Simulation summary

[LAK on r2SCAN geometries] amorphous In-Ga-Zn oxide (In:Ga:Zn = 1:1:2), O atom (bonded to 2 In and 2 Zn; 3.13 Å from the defect) at interstitial H (charge -1; as H on metal; nearest metals Zn at 1.8 Å, Zn at 1.8 Å, Zn at 2.5 Å, Zn at 2.7 Å and In at 3.0 Å) (remark: such values missed their lab check; a learned potential made the glass; usually not the lowest form at this charge): quadrupole coupling C_Q of ¹⁷O = 1.80 MHz